Simulation summary

CsCuO2F4 (C2/m)
functional: hybrid DFT (HSE06)
theoretical energy gap: 2.8 eV

Be₃ZnSe₄ (I4̄2m)
functional: DD-RSH-CAM with spin-orbit coupling
theoretical energy gap: 3.8 eV

LaBO₃ (Cc)
functional: DFT (r2SCAN)
theoretical energy gap: 5.0 eV

BaCdTe2 (P21/c)
functional: hybrid DFT (HSE06)
theoretical energy gap: 2.3 eV

Si₃PON₅ (Pc)
functional: hybrid DFT (HSE06)
theoretical energy gap: 6.0 eV

ZrP₂O₆S (I4̄2d)
functional: hybrid DFT (HSE06)
theoretical energy gap: 3.4 eV

B2P2O7F2 (P-1)
functional: GW (G₀W₀@r2SCAN)
theoretical energy gap: 11.4 eV

Be₂LiCsI₃Cl₃ (P1)
functional: GW (G₀W₀@r2SCAN)
theoretical energy gap: 6.9 eV